Task: estimate the r²SCAN result for TiNbTaC3 [Imm2].
Answer: density of electronic states g(E) within roughly 0.2 eV on either side of the Fermi level 0.303 states/eV per atom, intraband plasma frequency ω_p (isotropic average) 6.421 eV and directionally averaged resistivity–mean free path product 9.111 10⁻¹⁶ Ω m²

Task: estimate the optB88-vdW result for TiNbMo2 [Fm-3m].
Answer: density of electronic states g(E) within roughly 0.2 eV on either side of the Fermi level 1.038 states/eV per atom and average Fermi velocity 5.236 10⁵ m/s

Task: estimate the HSE result for Hf4PbGe [I422].
Answer: density of electronic states g(E) within roughly 0.2 eV on either side of the Fermi level 0.310 states/eV per atom

Q: What does BEEF-vdW give for NiFe5 [P2/m]?
A: The density of electronic states g(E) within roughly 0.2 eV on either side of the Fermi level is 0.927 states/eV per atom, the spin polarisation near the Fermi level is -54.95 % and the maximum local spin moment is 2.590 μ_B.